Simulation summary

WPN3 (Amm2), -1% biaxial strain parallel to (010)
functional: GGA-PBEsol
largest W–ligand distance in the first coordination shell: 2.010 angstrom
ε_zz (z normal to the (010) plane): 0.823 %